First-principles data

Formula; Space group; System; Functional; Remark; Result; experimental value
Y2Ni2Sn; Immm; -; BEEF-vdW; -; calculated band gap Eg 0.00 eV; -
RbCoO2; I-42d; -; r2SCAN+U; -; magnetization M 0.00 μB/atom; -
AlGaAs2 on −1.2%-strained GaAs (cation first); -; -; LDA; positive if it keeps its carrier in the second material; "VBM offset 0.274 eV; ΔECB 0.352 eV"; -
W2MoReC4; Pmm2; (001) surface; learned potential, on a structure that it relaxed and DFT didn't; -; N adsorption energy from a machine-learned potential (geometry optimized with that potential, not DFT) -0.40 eV; -
YPt3S4; Pm-3n; -; r2SCAN+rVV10; -; magnetization M 0.00 μB/atom; -
CsBaNi4As4; P4/mmm; -; PBE; -; atomic volume 21.9 Å^3/atom; -
scheelite-type lead tungsten oxide; -; -; HSE06+D3; -; heat of formation -1.87 eV per atom; formation enthalpy -268.1 kcal/mol (stolzite)
ordered CuGa0.5Al0.5O2; C2/m; (10-1) surface; HSE06, with the vacuum from r2SCAN; -; "ionization energy (HSE06) 5.78 eV; electron affinity (EA) from the HSE06 hybrid functional 2.84 eV"; -